CuInTe2 (I-42d): theory against experiment

Lattice thermal conductivity at 300 K
- calculated, Boltzmann equation in PET-MAD, on a structure that the potential relaxed and DFT didn't, by the Boltzmann equation in a learned potential: 8.56 W/(m K)
- expt.: 4.9 W/(m K) (thermal conductivity, chalcopyrite, 300 K)